Computed values

scalar-relativistic ωB97M-V predicts that the isolated neutral Rb–Os diatomic system (lowest-lying state found, measured from the free-atom dissociation limit) (remark: not checked against measurements) has an interatomic potential at 0.35 Å of 9544.5 eV, an interatomic potential at 0.4 Å of 6562.2 eV, an interatomic potential at 0.45 Å of 4624.4 eV, an interatomic potential at 0.5 Å of 3286.2 eV, an interatomic potential at 0.6 Å of 1730.3 eV and an interatomic potential at 0.7 Å of 988.4 eV.
transition-state theory on HSE06-D3(BJ)//r2SCAN+rVV10 gives the reaction Ru(tmm)(CO)3 → Ru(tmm)(CO)2* + CO (Ru(tmm)(CO)3 = tricarbonyl(trimethylenemethane)ruthenium) on hydroxylated monoclinic ZrO2(-111), with 4.5 bridging OH per nm² (1.33 nm² cell, gas at 10 Pa) (remark: r2SCAN+rVV10 missed its lab check on sticking probabilities) a kB T² d ln k/dT for the reaction from the adsorbed state at 250 °C of 1.58 eV, a log10 of the surface reaction rate constant relative to the adsorbed state, k in s⁻¹, T = 250 °C of -2.5, a log10(k_−1/s⁻¹) for the reverse step at 250 °C of 8.8 and a log10 of the reaction probability at 250 °C of -12.4.
DFT (r2SCAN) predicts that the point defect Ga_Zn in monoclinic IGZO (P2/m, #10) (host with row-type Ga–Zn order, defect in charge state q = +1) has a Bader partial charge q on one gallium atom lying 0.0 Å from the defect center of 1.93 e, an avg. Bader charge (4 O sites, 1.9 Å from defect center) of -1.31 e, a Bader partial charge q on one oxygen atom lying 2.3 Å from the defect center of -1.30 e, a Bader partial charge q on one gallium atom lying 3.2 Å from the defect center of 1.91 e, an avg. Bader charge (5 Ga sites, 3.3 Å from defect center) of 1.93 e and an avg. Bader charge (3 Zn sites, 3.3 Å from defect center) of 1.33 e.
RPBE//rev-vdW-DF2 predicts that the elementary step IrCl* → Ir* + Cl* on Ir(111) in the presence of 9.7 preadsorbed O* per nm² (periodic surface cell of 1.03 square nanometres) (remark: the barrier may be too high, as the path starts above the reactants' lowest state; the saddle has no imaginary mode on a rigid slab; the layer rearranges into a higher form than its reference, and a lower one may exist; the search may have missed a lower arrangement of the layer) has a change in apparent activation energy relative to the clean surface, both measured from the gas phase of 1.45 eV.